Simulation summary

Crystal  Case  Theory  Remark  Result
H interstitial in 1:2:1 (In:Ga:Zn) amorphous In-Ga-Zn oxide  171-atom sample no. 6, Fermi level at the conduction band minimum, against ½H2  HISS  a learned potential made the glass; not checked against measurements  formation energy at the most stable site in charge state +1 -0.54 eV; ΔEf(q = -1) at the lowest-energy site, with q = -1 limited to the hydride 0.32 eV
interstitial H in amorphous In-Ga-Sn oxide (In:Ga:Sn = 4:1:1)  155-atom sample no. 3, Fermi level at the conduction band minimum, against ½H2  DD-PBE0  a learned potential made the glass; not checked against measurements; includes a lasting rearrangement of the glass  defect formation energy at the lowest-energy site (q = -1, OH beside two trapped electrons) -0.50 eV
an O vacancy in amorphous In2O3  180-atom sample no. 4, Fermi level at the conduction band minimum, against ½O2  HISS  a learned potential made the glass; not checked against measurements  formation energy at the most stable site in charge state +2 1.56 eV
interstitial H in amorphous InGaZnO4 (cooling rate of 3 × 10¹² K/s)  168-atom sample no. 1, Fermi level at the conduction band minimum, against ½H2  DD-PBE0  a learned potential made the glass; not checked against measurements  ΔEf(q = -1) at the lowest-energy site, with q = -1 limited to the hydride 0.40 eV
H_i in a-In-Ti-O (In:Ti = 5:1)  155-atom sample no. 6, Fermi level at the conduction band minimum, against ½H2  HISS  a learned potential made the glass; not checked against measurements; includes a lasting rearrangement of the glass  defect formation energy at the lowest-energy site (q = -1, OH beside two trapped electrons) -0.47 eV
O vacancy in amorphous In–Ga–Zn–O with a cation ratio In:Ga:Zn of 3:2:1  174-atom sample no. 8, Fermi level at the conduction band minimum, against ½O2  HISS  a learned potential made the glass; not checked against measurements  formation energy at the most stable site in charge state +2 2.88 eV